First-principles data

* LaNi9In2 (P4/mbm), (100) surface, 4.1 Å film: PBEsol+SOC net magnetization 0.26 Bohr magnetons per atom
* (001) Cu4La3Ru2 surface (C2/m), 8.0 Å slab: r2SCAN meta-GGA E_surf 1.03 J/m2